Computed values

According to DFT-r2SCAN, a Ga atom (bonded to 4 O; 2.40 Å from the defect) at interstitial H (charge +1; as a hydroxyl; nearest metals Ga at 2.4 Å, Zn at 2.7 Å, Zn at 2.8 Å, Zn at 2.9 Å and Ga at 3.0 Å) in amorphous indium gallium zinc oxide with an atomic ratio of In:Ga:Zn = 3:1:1 (remark: such values missed their lab check; a learned potential made the glass) has a gallium-71 quadrupolar coupling C_Q of 18.9 MHz and an EFG asymmetry parameter η of 0.55.
At the LAK on r2SCAN geometries level, a Ga atom (bonded to 4 O; to 5 O without the defect; 3.43 Å from the defect) at an O vacancy holding one H (charge +1; as H on metal; the missing O was bonded to 1 In, 1 Ga and 1 Zn; nearest metals In at 1.7 Å, Ga at 2.1 Å, Zn at 2.2 Å, Zn at 2.8 Å and Ga at 3.0 Å) in a-InGaZnO4 (cooling rate 3 K/ps) (remark: such values missed their lab check; a learned potential made the glass) shows a gallium-71 quadrupolar coupling C_Q of -10.7 MHz.
At the LAK on r2SCAN geometries level, a Ga atom (bonded to 4 O; 3.77 Å from the defect) at an O vacancy holding two H (charge +2; as one H on metal and a hydroxyl; the missing O was bonded to 3 Ga; nearest metals Ga at 1.8 Å, Ga at 1.9 Å, Ga at 2.2 Å, Ga at 3.4 Å and Ga at 3.7 Å) in amorphous Ga-Zn-O with Ga:Zn = 5:1 (remark: such values missed their lab check; a learned potential made the glass; the sign means little, as η is near 1) shows a gallium-71 quadrupolar coupling C_Q of 23.6 MHz.
At the LAK on r2SCAN geometries level, a Ga atom (bonded to 5 O; 3.25 Å from the defect) at an O vacancy holding one H (charge +1; as H on metal; the missing O was bonded to 1 In and 2 Ga; nearest metals Ga at 2.1 Å, Ga at 2.4 Å, In at 2.7 Å, Zn at 3.2 Å and Zn at 3.2 Å) in amorphous indium gallium zinc oxide with an atomic ratio of In:Ga:Zn = 2:1:2 (remark: such values missed their lab check; a learned potential made the glass) shows a gallium-71 quadrupolar coupling C_Q of -28.4 MHz.
At the HSE06 on r2SCAN geometries level, a Ga atom (bonded to 5 O at 1.82 to 2.13 Å) in amorphous Ga2O3 (defect-free, quenched sample 3) (remark: such values missed their lab check; a learned potential made the glass) shows a gallium-71 quadrupolar coupling C_Q of -25.6 MHz.
According to HSE06 on r2SCAN geometries, a Ga atom (bonded to 4 O; 3.46 Å from the defect) at an O vacancy (charge +2; the missing O was bonded to 2 Ga and 1 Zn; nearest metals Ga at 2.1 Å, Zn at 2.4 Å, Zn at 3.1 Å, Ga at 3.2 Å and Zn at 3.5 Å) in amorphous indium gallium zinc oxide with an atomic ratio of In:Ga:Zn = 1:1:2 (remark: such values missed their lab check; a learned potential made the glass) has a gallium-71 quadrupolar coupling C_Q of -4.0 MHz.
According to LAK on r2SCAN geometries, a Ga atom (with a share of the trapped electrons; neighbours O at 1.84, 1.89 and 2.01 Å; nearest metal Ga at 2.42 Å; 2.49 Å from the defect) at an O vacancy holding one H (charge -1; as H on metal; the missing O was bonded to 3 Ga; nearest metals Ga at 1.8 Å, Ga at 2.4 Å, Ga at 2.5 Å, Ga at 2.6 Å and Zn at 3.0 Å) in amorphous Ga-Zn oxide (Ga:Zn = 2:1) (remark: such values missed their lab check; a learned potential made the glass; metals trap two of the electrons, and in HSE06 such forms are almost never as stable as charge +1) has a gallium-71 quadrupolar coupling C_Q of -32.6 MHz and an EFG asymmetry parameter η of 0.62.
At the DFT-r2SCAN level, a Ga atom (bonded to 4 O; 2.99 Å from the defect) at interstitial H (charge +1; as a hydroxyl; nearest metals In at 2.4 Å, In at 2.8 Å, In at 2.8 Å, In at 2.9 Å and Ga at 3.0 Å) in amorphous indium gallium zinc oxide with an atomic ratio of In:Ga:Zn = 4:1:1 (remark: such values missed their lab check; a learned potential made the glass) shows a gallium-71 quadrupolar coupling C_Q of -18.1 MHz and an EFG asymmetry parameter η of 0.48.
At the HSE06 on r2SCAN geometries level, a Ga atom (bonded to 4 O; 2.89 Å from the defect) at interstitial H (charge +1; as a hydroxyl; nearest metals Zn at 2.4 Å, In at 2.6 Å, In at 2.7 Å, Zn at 2.8 Å and Ga at 2.9 Å) in amorphous indium gallium zinc oxide with an atomic ratio of In:Ga:Zn = 2:2:1 (remark: such values missed their lab check; a learned potential made the glass) shows a gallium-71 quadrupolar coupling C_Q of 21.5 MHz.
According to HSE06 on r2SCAN geometries, a Ga atom (bonded to 4 O; 3.31 Å from the defect) at an O vacancy (charge +2; the missing O was bonded to 2 Ga and 1 Zn; nearest metals Zn at 2.0 Å, Ga at 2.2 Å, Ga at 2.3 Å, Ga at 2.5 Å and Ga at 3.3 Å) in amorphous In-Ga-Zn oxide (In:Ga:Zn = 2:1:1) (remark: such values missed their lab check; a learned potential made the glass) has a gallium-71 quadrupolar coupling C_Q of 12.0 MHz.
According to LAK on r2SCAN geometries, a Ga atom (bonded to 4 O; 2.96 Å from the defect) at interstitial H (charge -1; as H on metal; nearest metals Ga at 1.5 Å, Ga at 2.7 Å, In at 2.8 Å, Ga at 3.0 Å and Ga at 3.0 Å) in amorphous In-Ga-Zn oxide (In:Ga:Zn = 1:2:1) (remark: such values missed their lab check; a learned potential made the glass; usually not the lowest form at this charge; includes a lasting rearrangement of the glass) has a gallium-71 quadrupolar coupling C_Q of -25.9 MHz.
According to DFT-r2SCAN, a Ga atom (bonded to 4 O; to 5 O without the defect; 2.51 Å from the defect) at an O vacancy (charge 0; the missing O was bonded to 3 Ga; nearest metals Ga at 1.5 Å, Ga at 1.7 Å, Ga at 2.5 Å, In at 3.0 Å and Ga at 3.3 Å) in amorphous In-Ga-O with In:Ga = 1:1 (remark: such values missed their lab check; a learned potential made the glass) has a gallium-71 quadrupolar coupling C_Q of 27.3 MHz and an EFG asymmetry parameter η of 0.53.
According to HSE06 on r2SCAN geometries, a Ga atom (bonded to 4 O; 3.54 Å from the defect) at an O vacancy holding two H (charge 0; as two H on metals; the missing O was bonded to 1 Ga and 3 Zn; nearest metals Zn at 2.0 Å, Zn at 2.1 Å, Ga at 2.6 Å, Zn at 2.8 Å and Zn at 3.3 Å) in amorphous indium gallium zinc oxide with an atomic ratio of In:Ga:Zn = 1:3:6 (remark: such values missed their lab check; a learned potential made the glass) has a gallium-71 quadrupolar coupling C_Q of 16.3 MHz.
At the HSE06 on r2SCAN geometries level, a Ga atom (neighbours O at 1.81, 1.84, 1.85 and 1.92 Å; nearest metal In at 3.09 Å; 2.06 Å from the defect) at an O vacancy (charge +2; the missing O was bonded to 1 In and 2 Ga; nearest metals Ga at 2.1 Å, In at 2.3 Å, Ga at 2.8 Å, In at 3.4 Å and Ga at 3.4 Å) in amorphous In-Ga-O with In:Ga = 3:1 (remark: such values missed their lab check; a learned potential made the glass; includes a lasting rearrangement of the glass) shows a gallium-71 quadrupolar coupling C_Q of 19.8 MHz and an EFG asymmetry parameter η of 0.85.
According to DFT-r2SCAN, a Ga atom (bonded to 5 O; 3.94 Å from the defect) at interstitial H (charge -1; as H on metal; nearest metals In at 1.9 Å, In at 2.0 Å, Zn at 2.8 Å, In at 2.9 Å and Ga at 3.2 Å) in amorphous indium gallium zinc oxide with an atomic ratio of In:Ga:Zn = 1:4:1 (remark: such values missed their lab check; a learned potential made the glass; usually not the lowest form at this charge) has a gallium-71 quadrupolar coupling C_Q of 15.4 MHz and an EFG asymmetry parameter η of 0.59.
At the LAK on r2SCAN geometries level, a Ga atom (bonded to 4 O; 3.69 Å from the defect) at an O vacancy holding one H (charge -1; as H on metal; the missing O was bonded to 1 In, 1 Ga and 1 Zn; nearest metals Ga at 2.0 Å, In at 2.1 Å, Zn at 2.4 Å, In at 3.2 Å and Zn at 3.5 Å) in amorphous indium gallium zinc oxide with an atomic ratio of In:Ga:Zn = 1:1:4 (remark: such values missed their lab check; a learned potential made the glass; it may ionize in a larger cell; metals trap two of the electrons, and in HSE06 such forms are almost never as stable as charge +1) shows a gallium-71 quadrupolar coupling C_Q of 11.1 MHz.